DFT results

cubic MnAuCoGe (F-43m), using the MnRhCoGe cell parameters; MACE-MPA-0 (machine-learned potential); elastic constant C11 192.0 GPa; elastic constant C12 252.7 GPa; elastic constant C44 70.44 GPa
trigonal Cr2BiTe6 (P-31m); SevenNet-l3i5 (machine-learned potential) (remark: doubtful: it relaxed to a cell whose proportions differ from the given one's by over 8%); elastic constant C11 34.35 GPa; elastic constant C12 15.16 GPa; elastic constant C13 13.38 GPa; elastic constant C33 14.99 GPa; elastic constant C44 0.17 GPa
NaUS4 (R-3m); SevenNet-l3i5 (machine-learned potential); elastic constant C11 79.25 GPa; elastic constant C12 80.59 GPa; elastic constant C13 17.54 GPa; elastic constant C33 27.97 GPa; elastic constant C44 8.40 GPa
cubic NiIn4 (Im-3m); HSEsol; elastic constant C11 139.0 GPa; elastic constant C12 38.75 GPa; elastic constant C44 12.00 GPa
tetragonal CaPdSn6 (P4/mmm); PET-OMAD-S (machine-learned potential); elastic constant C11 65.43 GPa; elastic constant C12 44.94 GPa; elastic constant C13 42.14 GPa; elastic constant C33 81.90 GPa; elastic constant C44 -11.11 GPa
rhombohedral Ru5Al2 (R-3m); SevenNet-0 (machine-learned potential); elastic constant C11 204.6 GPa; elastic constant C12 272.5 GPa; elastic constant C13 154.5 GPa; elastic constant C33 194.3 GPa; elastic constant C44 18.27 GPa
Li2CdGe (Fm-3m); SevenNet-0 (machine-learned potential); elastic constant C11 41.12 GPa; elastic constant C12 45.78 GPa; elastic constant C44 24.65 GPa
hexagonal Ni7CuIn4 (P-6m2); MACE-MPA-0 (machine-learned potential); elastic constant C11 165.7 GPa; elastic constant C12 187.4 GPa; elastic constant C13 52.20 GPa; elastic constant C33 255.5 GPa; elastic constant C44 18.49 GPa
Cu2O (Fm-3m); SevenNet-0 (machine-learned potential) (remark: doubtful: the cell is unstable against strain in DFT); elastic constant C11 190.7 GPa; elastic constant C12 105.5 GPa; elastic constant C44 -1.08 GPa
AgW3 (Fm-3m); DFT-PBEsol (remark: doubtful: the cell is unstable against strain in DFT); elastic constant C11 167.2 GPa; elastic constant C12 316.9 GPa; elastic constant C44 128.6 GPa
CuAg6Sb2 (P-62m); PET-OMat-S (machine-learned potential); elastic constant C11 74.09 GPa; elastic constant C12 72.95 GPa; elastic constant C13 64.14 GPa; elastic constant C33 71.51 GPa; elastic constant C44 -11.22 GPa
cubic HfPdNiGa (F-43m); MACE-MPA-0 (machine-learned potential); elastic constant C11 148.1 GPa; elastic constant C12 153.3 GPa; elastic constant C44 28.32 GPa
cubic VSn (P213); PET-OMat-S (machine-learned potential); elastic constant C11 162.5 GPa; elastic constant C12 67.60 GPa; elastic constant C44 -0.75 GPa
tetragonal NbCu2Co (P4/mmm); DFT-r2SCAN (remark: doubtful: the cell is unstable against strain in DFT); elastic constant C11 217.7 GPa; elastic constant C12 256.2 GPa; elastic constant C13 129.3 GPa; elastic constant C33 255.5 GPa; elastic constant C44 40.42 GPa
tetragonal Co2FePd (P4/nmm); DFT-PBEsol; elastic constant C11 304.7 GPa; elastic constant C12 158.9 GPa; elastic constant C13 188.7 GPa; elastic constant C33 266.6 GPa; elastic constant C44 132.6 GPa; Poisson's ratio (Hill average) 0.318
Heusler LuNi2Sn, using the UNi2Sn cell parameters; CHGNet 0.3.0 (machine-learned potential); elastic constant C11 124.2 GPa; elastic constant C12 105.3 GPa; elastic constant C44 -230.1 GPa
SnHg2F6 (P-62m); SevenNet-0 (machine-learned potential); elastic constant C11 19.59 GPa; elastic constant C12 28.82 GPa; elastic constant C13 37.28 GPa; elastic constant C33 96.52 GPa; elastic constant C44 20.09 GPa
CsZnAs3O6 (R3); MACE-MPA-0 (machine-learned potential); elastic constant C11 5.36 GPa; elastic constant C12 7.90 GPa; elastic constant C13 3.34 GPa; elastic constant C33 73.71 GPa; elastic constant C44 3.90 GPa
rhombohedral Ga7N6Sb (R3m); PET-OMat-S (machine-learned potential); elastic constant C11 227.3 GPa; elastic constant C12 83.22 GPa; elastic constant C13 2.97 GPa; elastic constant C33 32.85 GPa; elastic constant C44 -0.72 GPa
tetragonal MnGa2 (I4/mmm); PET-OMat-S (machine-learned potential); elastic constant C11 115.8 GPa; elastic constant C12 158.4 GPa; elastic constant C13 101.4 GPa; elastic constant C33 174.7 GPa; elastic constant C44 92.85 GPa
CaLa2O4 (Fd-3m), on the lattice of CaY2O4; DFT-PBEsol; elastic constant C11 182.9 GPa; elastic constant C12 183.3 GPa; elastic constant C44 21.76 GPa
Ta3Ni4 (I4/mmm); EAM (force field) (remark: doubtful: it relaxed to a cell whose proportions differ from the given one's by over 8%); elastic constant C11 122.4 GPa; elastic constant C12 144.5 GPa; elastic constant C13 117.2 GPa; elastic constant C33 168.8 GPa; elastic constant C44 64.62 GPa
InSiO (R-3m); MACE-MPA-0 (machine-learned potential); elastic constant C11 132.4 GPa; elastic constant C12 71.64 GPa; elastic constant C13 82.85 GPa; elastic constant C33 152.6 GPa; elastic constant C44 5.96 GPa
Mn3Co4 (I4/mmm); MEAM (force field); elastic constant C11 176.6 GPa; elastic constant C12 189.0 GPa; elastic constant C13 171.1 GPa; elastic constant C33 199.0 GPa; elastic constant C44 95.15 GPa
rhombohedral PdAg6 (R-3m); PET-OMat-S (machine-learned potential); elastic constant C11 154.7 GPa; elastic constant C12 77.73 GPa; elastic constant C13 55.81 GPa; elastic constant C33 175.7 GPa; elastic constant C44 16.76 GPa
PtCu (Pm-3m); EAM (force field) (remark: doubtful: the cell is unstable against strain in DFT); elastic constant C11 182.7 GPa; elastic constant C12 186.7 GPa; elastic constant C44 90.74 GPa
tetragonal CsTlSe (P4/nmm); SevenNet-0 (machine-learned potential) (remark: doubtful: it relaxed to a cell whose proportions differ from the given one's by over 8%); elastic constant C11 18.40 GPa; elastic constant C12 19.29 GPa; elastic constant C13 13.98 GPa; elastic constant C33 25.14 GPa; elastic constant C44 1.49 GPa
hexagonal InAl2C (P63/mmc); MACE-MPA-0 (machine-learned potential); elastic constant C11 173.0 GPa; elastic constant C12 60.93 GPa; elastic constant C13 18.37 GPa; elastic constant C33 116.1 GPa; elastic constant C44 -8.47 GPa
tetragonal La3GeN2 (I4/mmm); PET-OMat-S (machine-learned potential); elastic constant C11 88.96 GPa; elastic constant C12 104.2 GPa; elastic constant C13 52.84 GPa; elastic constant C33 113.2 GPa; elastic constant C44 -97.88 GPa
A15 Nb3Sn (Pm-3n); DFT-r2SCAN (remark: doubtful: the cell is unstable against strain in DFT); elastic constant C11 105.1 GPa; elastic constant C12 203.0 GPa; elastic constant C44 1.07 GPa; vs observed: C11 = 253.8 GPa (single crystal, 300 K, 24.5 at.% Sn, ultrasonic), C12 = 112.4 GPa (single crystal, 300 K, 24.5 at.% Sn, ultrasonic), C44 = 39.6 GPa (single crystal, 300 K, 24.5 at.% Sn, ultrasonic)
rhombohedral SrBi2O4 (R-3m); r²SCAN+D3(BJ); elastic constant C11 123.5 GPa; elastic constant C12 102.3 GPa; elastic constant C13 22.45 GPa; elastic constant C33 51.64 GPa; elastic constant C44 -3.01 GPa
hexagonal W3Co2Al3 (P-62m), using the Ti3Co2Al3 cell parameters; PET-OMat-S (machine-learned potential); elastic constant C11 241.9 GPa; elastic constant C12 127.7 GPa; elastic constant C13 194.9 GPa; elastic constant C33 140.3 GPa; elastic constant C44 85.66 GPa